DFT results

At the r2SCAN, from the optical spectrum level, Mg₅HgSi in P4/mmm shows a Drude plasma frequency of 4.64 eV.